Computed values

clean, unfunctionalized surface of amorphous HfO₂, Mo(CO)6 adsorbed, cell footprint 1.19 nm² by transition-state theory on rev-vdW-DF2//r2SCAN+rVV10 (remark: this method missed its lab check on desorption; one patch of a glass that a learned potential made) → Arrhenius activation energy for molecular desorption (250 °C) 0.73 eV, log10 of the rate constant for non-dissociative desorption in s⁻¹ at 150 °C 8.8, log10 of the rate constant for non-dissociative desorption in s⁻¹ at 250 °C 10.5, log10 of the rate constant for non-dissociative desorption in s⁻¹ at 350 °C 11.7, log10 of the rate constant for non-dissociative desorption in s⁻¹ at 450 °C 12.5